compound; system; method; remark; binding energy (positive if bound) relative to interstitial F 4.8 Å into the Al0.25Ga0.75N (Fermi level at the VBM of Al0.25Ga0.75N) [eV]
Ga dangling bond with three N back-bonds plus an added F atom near the interface between SiO₂ and the polar faces of Al₀.₂₅Ga₀.₇₅N; in the Al₀.₂₅Ga₀.₇₅N layer, 0.6 Å from its metal-polar (0001) boundary with SiO₂ (interface 1); r2SCAN; "one site in one model; the site was built around H, so may be tight; a lower structure may be missing; the passivant also bonds to other atoms; not checked against measurements"; 3.31